Calculated properties

Mg2CdZnO4 (P3m1), (11-20) surface, 6.6 Å film
functional: LDA
ionization potential: 6.0 eV

Ga5AlN3P3 (P3m1), O substituting for N (next to 4 Ga), 1 in 12
functional: r2SCAN
lattice constant a: 3.524 Å
lattice constant c: 17.30 Å
mean distance from the doped site to its 4 nearest neighbours: 2.149 Å
change in volume per atom: 0.907 %

TaMoS4 (P-6m2)
functional: r2SCAN+rVV10
density of states within about 0.4 eV of the Fermi level: 0.319 states/eV per atom

Zn2SnSiO6 (R3)
functional: MACE-MPA-0+D3(BJ) (machine-learned potential)
volume: 10 Å³/atom

cotunnite-type BaH2(010) surface, 6.2 Å thick film
functional: PBE0
electron affinity: 0.6 eV

In3PAs2 (P3m1), (11-20) surface, 6.4 Å film
functional: PBEsol
surface energy: 0.6 J/m2

delafossite LaCuO2 (R-3m), (11-20) surface, 9.6 Å film
functional: r2SCAN
mean distance to the nearest neighbour: 1.931 Å
distance between the film's outermost nuclei: 7.420 Å
shortest distance between two atoms: 1.787 Å

CsRbKCrF6 (F-43m)
functional: PBEsol
density: 4.032 g/cm³
mean distance to the nearest neighbour: 2.222 Å
lattice constant a: 8.869 Å
mean distance from Cs to its 12 nearest neighbours: 3.150 Å
mean distance from Rb to its 12 nearest neighbours: 3.150 Å

TiSnSe4 (P2/m), 2D form, 1L
functional: r2SCAN
density of states within about 0.2 eV of the Fermi level: 0.184 states/eV per atom

WC-type TaC (P-6m2)
functional: r2SCAN+SOC
density of states within about 0.4 eV of the Fermi level: 0.672 states/eV per atom

Ag2NiSn (P4/nmm), neutral Ag_Sn, 32-atom host supercell, chemical potentials taken from the elemental phases
functional: r2SCAN
remark: doubtful
formation energy: 0.4 eV

Ni2Ge(010) surface (Pnma), 3.8 Å thick film
functional: PBEsol
density of states within about 0.2 eV of the Fermi level: 1.125 states/eV per atom